Calculations on a Mo2V(0 1 0) slab in P21/m (10.9 Å thick layer) with DFT-r2SCAN yield a WF of 4.59 eV.
With DFT-PBEsol, we obtain for the Au(Pd) defect in Pd2Pt5Y in Pbam (on 1 of 8 sublattice sites) an energy of substitution of 0.20 eV.
With DFT-r2SCAN, we obtain for AuRhLa3 in Cmcm a cell volume per atom of 30.1 Å^3/atom.
With DFT-HSE06, we obtain for ordered Sc0.375Ga0.625N in I-4m2 a 50th-percentile optical transition energy of 7.783 eV and a formation energy referenced to the F-43m phases of ScN and GaN of 82.75 meV/atom.
With PET-OMat-S (machine-learned potential), we obtain for ScRh4In3 in C2/m a cell volume per atom of 16.8 Å^3/atom.
Calculations on the Mg(Ca) defect in Pd6NbCa in P4/mmm (on 1 of 4 sublattice sites) with rev-vdW-DF2 (remark: doubtful: it includes the strain energy of another functional's geometry) yield an energy of substitution of 0.26 eV.
With DFT-PBEsol, we obtain for the Br(C) defect in AlTi3C in R-3m (on 1 of 7 sublattice sites) an energy of substitution of 4.53 eV.
Calculations on Cd substituting for Cu in Ag3CuF8 in R-3m (1 in 4) with r2SCAN+rVV10 yield an energy of substitution of -1.14 eV.